{"formula": "the reaction Al(CH3CH(CH2)CH3)3Cl* + ZrCpCl2* → Al(CH3CH(CH2)CH3)2Cl* + Zr(CH3CH(CH2)CH3)CpCl2* on Al-terminated D023-ZrAl3(110)", "xc": "rev-vdW-DF2", "remark": "this method puts whole depositions too far uphill", "reaction energy relative to isolated adsorbed species, without coadsorbate interactions [eV]": 0.23}